Computed values

| Compound | Symmetry | System | Method | Remark | Result |
|---|---|---|---|---|---|
| NbSi₂ (niobium disilicide) | P6₂22, hexagonal | lanthanum diffusion via vacancies, substitutional on the Si site, paired with a Si vacancy, chemical potentials limited by the elemental phases or spontaneous vacancy formation, competing compounds neglected | r²SCAN | this method missed its lab check; diffusion in real samples may be far faster | activation energy of diffusion with equilibrium vacancies, Nb-rich 1.35 eV; activation energy of diffusion with equilibrium vacancies, Si-rich 2.15 eV |
| OsAl | Pm-3m, cubic | potassium diffusion via vacancies, substitutional on the Al site, paired with an Al vacancy, chemical potentials limited by the elemental phases or spontaneous vacancy formation, competing compounds neglected | PBEsol on r2SCAN geometries | the same calculation in r2SCAN missed its lab check; diffusion in real samples may be far faster | activation energy of diffusion with equilibrium vacancies, Os-rich 4.58 eV; activation energy of diffusion with equilibrium vacancies, Al-rich 5.28 eV |
| VN (vanadium nitride) | P-6m2, hexagonal | osmium diffusion via vacancies, substitutional on the N site, paired with a N vacancy, chemical potentials limited by the elemental phases or spontaneous vacancy formation, competing compounds neglected | optB86b-vdW on r2SCAN geometries | the same calculation in r2SCAN missed its lab check; diffusion in real samples may be far faster | activation energy of diffusion with equilibrium vacancies, V-rich 3.03 eV; activation energy of diffusion with equilibrium vacancies, N-rich 5.77 eV |
| TaSi2 | P6222 | Sb migration by the vacancy mechanism, on Si's site, paired with a vacancy of Si, rich limits set by the pure elements or spontaneous vacancies, ignoring other compounds | r²SCAN | this method missed its lab check; diffusion in real samples may be far faster | activation energy of diffusion with equilibrium vacancies, Ta-rich 1.83 eV; activation energy of diffusion with equilibrium vacancies, Si-rich 2.52 eV |
| TiSi₂ (titanium disilicide) | Fddd, orthorhombic | rhodium diffusion via vacancies, Rh substituting for Si with an Si vacancy as the initial state, lowest-energy complex placing Rh on an Ti site, a < b < c setting, rich conditions bounded by elemental references or zero vacancy formation energy, no competing phases considered | PBEsol on r2SCAN geometries | the same calculation in r2SCAN missed its lab check; diffusion in real samples may be far faster | activation energy of diffusion with equilibrium vacancies, Ti-rich 2.14 eV; activation energy of diffusion with equilibrium vacancies, Si-rich 3.14 eV |
| TaN | P-6m2 | Sb migration by the vacancy mechanism, on Ta's site, paired with a vacancy of Ta, rich limits set by the pure elements or spontaneous vacancies, ignoring other compounds | RPBE on r2SCAN geometries | the same calculation in r2SCAN missed its lab check; diffusion in real samples may be far faster | activation energy of diffusion with equilibrium vacancies, Ta-rich 6.09 eV; activation energy of diffusion with equilibrium vacancies, N-rich 4.20 eV |
| MoC (molybdenum monocarbide) | P-6m2, hexagonal | nickel diffusion via vacancies, substitutional on the C site, paired with a C vacancy, chemical potentials limited by the elemental phases or spontaneous vacancy formation, competing compounds neglected | r²SCAN | this method missed its lab check; diffusion in real samples may be far faster | activation energy of diffusion with equilibrium vacancies, Mo-rich 3.41 eV; activation energy of diffusion with equilibrium vacancies, C-rich 3.83 eV |
| Ti₂CN | I4₁/amd, tetragonal | zinc diffusion via vacancies, ordered alloy, substitutional on the Ti site, paired with a Ti vacancy | r²SCAN | this method missed its lab check; diffusion in real samples may be far faster | Q with thermal equilibrium vacancies (relative to bulk Ti) 9.57 eV |
| Pd₂Si (palladium silicide) | P-62m, hexagonal | iridium diffusion via vacancies, substitutional on the Pd site, paired with a Pd vacancy, chemical potentials limited by the elemental phases or spontaneous vacancy formation, competing compounds neglected | optB86b-vdW on r2SCAN geometries | the same calculation in r2SCAN missed its lab check; diffusion in real samples may be far faster | activation energy of diffusion with equilibrium vacancies, Pd-rich 2.87 eV; activation energy of diffusion with equilibrium vacancies, Si-rich 1.86 eV |
| Ti₂AlC | P6₃/mmc, hexagonal | germanium diffusion via vacancies, Al-site substitutional–vacancy pair, vacancy also on the Al site | PBEsol on r2SCAN geometries | the same calculation in r2SCAN missed its lab check; diffusion in real samples may be far faster | Q with thermal equilibrium vacancies (relative to bulk Al) 3.80 eV |
| Os (osmium) | P6₃/mmc, hexagonal | tantalum diffusion via vacancies, Os-site substitutional–vacancy pair, vacancy also on the Os site | RPBE on r2SCAN geometries | the same calculation in r2SCAN missed its lab check on differences between solutes | Q with thermal equilibrium vacancies 5.91 eV; activation energy of diffusion at a fixed vacancy concentration 2.83 eV |
| TiAlN₂ | I4₁/amd, tetragonal | beryllium diffusion via vacancies, ordered alloy, substitutional on the N site, paired with a N vacancy | optB86b-vdW on r2SCAN geometries | the same calculation in r2SCAN missed its lab check; diffusion in real samples may be far faster | activation energy of diffusion with equilibrium vacancies, referenced to N₂ 5.60 eV |
| NbC (niobium carbide) | Fm-3m, cubic | manganese diffusion via vacancies, substitutional on the Nb site, paired with a Nb vacancy, chemical potentials limited by the elemental phases or spontaneous vacancy formation, competing compounds neglected | r²SCAN | this method missed its lab check; diffusion in real samples may be far faster | activation energy of diffusion with equilibrium vacancies, Nb-rich 7.47 eV; activation energy of diffusion with equilibrium vacancies, C-rich 7.41 eV |
| ZrSi₂ (zirconium disilicide) | Cmcm, orthorhombic | iron diffusion via vacancies, substitutional on the Zr site, bound to V_Zr, lattice parameters c < a < b, chemical-potential bounds set by elemental phases or spontaneous vacancies, no competing compounds | r²SCAN | this method missed its lab check; may not be converged with the cell's size; diffusion in real samples may be far faster | activation energy of diffusion with equilibrium vacancies, Zr-rich 6.20 eV; activation energy of diffusion with equilibrium vacancies, Si-rich 4.62 eV |
| Ta₂C (tantalum hemicarbide) | P-3m1, trigonal | gold diffusion via vacancies, substitutional on the Ta site, paired with a Ta vacancy, chemical potentials limited by the elemental phases or spontaneous vacancy formation, competing compounds neglected | r²SCAN | this method missed its lab check; diffusion in real samples may be far faster | activation energy of diffusion with equilibrium vacancies, Ta-rich 7.78 eV; activation energy of diffusion with equilibrium vacancies, C-rich 6.68 eV |
| NiSi₂ (nickel disilicide) | Fm-3m, cubic | calcium diffusion via vacancies, substitutional on the Si site, paired with a Si vacancy, chemical potentials limited by the elemental phases or spontaneous vacancy formation, competing compounds neglected | PBEsol on r2SCAN geometries | the same calculation in r2SCAN missed its lab check; diffusion in real samples may be far faster | activation energy of diffusion with equilibrium vacancies, Ni-rich 0.75 eV; activation energy of diffusion with equilibrium vacancies, Si-rich 1.43 eV |